ωB97M-V/SMD//B3LYP-D4 predicts that the aqueous cleavage of the Si-H bond of Si(OH)-H on an edge of a ten-atom cage cut from silicon and capped with H, as on a (100) face (a cluster model of silicon) by F⁻ with NH4⁺ (associative mechanism, 3 additional explicit waters, preformed etchant complex at 1 mol/L) (remark: this method missed its lab check) has a gas-phase electronic component of the free-energy barrier at 25 °C of -23.4 kJ mol⁻¹, a solvation part of ΔG<sub>act</sub> (continuum model, T = 25 °C) of 46.8 kJ mol⁻¹, a contribution of the zero-point energy change to the free energy of activation at 25 °C of -4.1 kJ mol⁻¹, a thermal enthalpy part of the Gibbs energy barrier at 25 °C of 0.7 kJ mol⁻¹ and an entropy term (-TΔS) of the free energy barrier at 25 °C of 53.5 kJ mol⁻¹.
ωB97M-V/SMD//B3LYP-D4 gives water-induced Si–O bond scission in aqueous Si(OSiH<sub>3</sub>)F<sub>2</sub>-OSiH<sub>3</sub> (a molecular model of SiO<sub>2</sub>) (associative pathway in pure water, 2 extra explicit H2O) (remark: this method missed its lab check) a gas-phase electronic component of the free-energy barrier at 25 °C of -11.5 kJ mol⁻¹, a solvation part of ΔG<sub>act</sub> (continuum model, T = 25 °C) of 1.0 kJ mol⁻¹, a contribution of the zero-point energy change to the free energy of activation at 25 °C of 12.8 kJ mol⁻¹, a thermal enthalpy part of the Gibbs energy barrier at 25 °C of -8.8 kJ mol⁻¹ and an entropy term (-TΔS) of the free energy barrier at 25 °C of 65.5 kJ mol⁻¹.
ωB97M-V/SMD//B3LYP-D4 gives the aqueous cleavage of the Si-C bond of SiF3-CH2NH2 (a cluster model of a low-k film, as made or after a plasma) by OH⁻ (3 further explicit waters, etchant at 1 mol/L, associative path) (remark: this method missed its lab check) a gas-phase electronic component of the free-energy barrier at 25 °C of 142.1 kJ mol⁻¹, a solvation part of ΔG<sub>act</sub> (continuum model, T = 25 °C) of -38.2 kJ mol⁻¹, a contribution of the zero-point energy change to the free energy of activation at 25 °C of 1.4 kJ mol⁻¹, a thermal enthalpy part of the Gibbs energy barrier at 25 °C of -2.8 kJ mol⁻¹ and an entropy term (-TΔS) of the free energy barrier at 25 °C of 6.3 kJ mol⁻¹.
ωB97M-V/SMD//B3LYP-D4 predicts that the aqueous oxidation of the Si-Sb bond of SiF3-SbH2 (a cluster model of antimony-doped silicon) by HO2⁻ (3 extra explicit H2O, [etchant] = 1 M, multistep oxidation pathway) (remark: this method missed its lab check) has a gas-phase electronic component of the free-energy barrier at 25 °C of 30.0 kJ mol⁻¹, a solvation part of ΔG<sub>act</sub> (continuum model, T = 25 °C) of 0.5 kJ mol⁻¹, a contribution of the zero-point energy change to the free energy of activation at 25 °C of -4.8 kJ mol⁻¹, a thermal enthalpy part of the Gibbs energy barrier at 25 °C of 0.0 kJ mol⁻¹ and an entropy term (-TΔS) of the free energy barrier at 25 °C of -0.8 kJ mol⁻¹.
ωB97M-V/SMD//B3LYP-D4 predicts that the reaction of HF with NbO(OH)2–ONbO(OH)2 (model compound for Nb2O5) that cleaves the Nb–O linkage in aqueous solution (3 further explicit waters, etchant at 1 mol/L, a path on which the metal first binds the new group) (remark: this method missed its lab check; the metal has fewer neighbors than in many solids, so may react far more easily than its film; the metal may hold too few waters; ωB97M-V's barriers on metals are below measured ones; forms with a further bridge, which can be much lower, were left out) has a gas-phase electronic component of the free-energy barrier at 25 °C of 47.6 kJ mol⁻¹, a solvation part of ΔG<sub>act</sub> (continuum model, T = 25 °C) of -3.5 kJ mol⁻¹, a contribution of the zero-point energy change to the free energy of activation at 25 °C of -6.8 kJ mol⁻¹, a thermal enthalpy part of the Gibbs energy barrier at 25 °C of -2.0 kJ mol⁻¹ and an entropy term (-TΔS) of the free energy barrier at 25 °C of 2.0 kJ mol⁻¹.
ωB97M-V/SMD//B3LYP-D4 gives aqueous Y-O scission with the HF/H<sub>3</sub>O⁺ pair as the etchant (YCl<sub>2</sub>(H<sub>2</sub>O)-OY(OH)<sub>2</sub>(H<sub>2</sub>O) cluster for Y<sub>2</sub>O<sub>3</sub>) (reactants plus 3 explicit H2O, preformed etchant complex conc. 1 M, incoming group attaches to the metal first) (remark: this method missed its lab check; the metal has fewer neighbors than in many solids, so may react far more easily than its film; the metal may hold too few waters; ωB97M-V's barriers on metals are below measured ones; forms with a further bridge, which can be much lower, were left out) a gas-phase electronic component of the free-energy barrier at 25 °C of 95.3 kJ mol⁻¹, a solvation part of ΔG<sub>act</sub> (continuum model, T = 25 °C) of -52.8 kJ mol⁻¹, a contribution of the zero-point energy change to the free energy of activation at 25 °C of -7.3 kJ mol⁻¹, a thermal enthalpy part of the Gibbs energy barrier at 25 °C of 0.0 kJ mol⁻¹ and an entropy term (-TΔS) of the free energy barrier at 25 °C of -0.2 kJ mol⁻¹.
ωB97M-V/SMD//B3LYP-D4 gives the cleavage of the Ge-H bond of GeH(SiH<sub>3</sub>)<sub>2</sub>-H (a cluster model of SiGe) by HF<sub>2</sub>⁻ with NH<sub>4</sub>⁺ in aqueous solution (3 additional explicit water molecules, 1 M preassociated etchant, direct pathway without adduct formation) (remark: this method missed its lab check; ωB97M-V's barriers for Ge and SiGe are far above those from measured etch rates) a gas-phase electronic component of the free-energy barrier at 25 °C of 123.0 kJ mol⁻¹, a solvation part of ΔG<sub>act</sub> (continuum model, T = 25 °C) of -38.1 kJ mol⁻¹, a contribution of the zero-point energy change to the free energy of activation at 25 °C of -1.7 kJ mol⁻¹, a thermal enthalpy part of the Gibbs energy barrier at 25 °C of 1.9 kJ mol⁻¹ and an entropy term (-TΔS) of the free energy barrier at 25 °C of 47.8 kJ mol⁻¹.
ωB97M-V/SMD//B3LYP-D4 gives OH⁻ attack on a Zr(OH)<sub>3</sub>-OZr(OH)<sub>3</sub> cluster representing ZrO<sub>2</sub> with Zr–O bond rupture in aqueous medium (hydrolysis, 1 extra explicit water, 1 M etchant) (remark: this method missed its lab check; the metal has fewer neighbors than in many solids, so may react far more easily than its film; the metal may hold too few waters; with so few waters the barrier may be far off; ωB97M-V's barriers on metals are below measured ones; forms with a further bridge, which can be much lower, were left out) a gas-phase electronic component of the free-energy barrier at 25 °C of 35.7 kJ mol⁻¹, a solvation part of ΔG<sub>act</sub> (continuum model, T = 25 °C) of 11.9 kJ mol⁻¹, a contribution of the zero-point energy change to the free energy of activation at 25 °C of 3.0 kJ mol⁻¹, a thermal enthalpy part of the Gibbs energy barrier at 25 °C of -5.3 kJ mol⁻¹ and an entropy term (-TΔS) of the free energy barrier at 25 °C of 11.2 kJ mol⁻¹.